DFT results

HSEsol predicts that orthorhombic BeSiN2 in Pna21 has an isotropic shear modulus of 188 GPa, an isotropic Young's modulus of 450 GPa, an isotropic Poisson's ratio of 0.194, an elastic constant C11 of 537 GPa, an elastic constant C12 of 134 GPa and an elastic constant C13 of 88.5 GPa.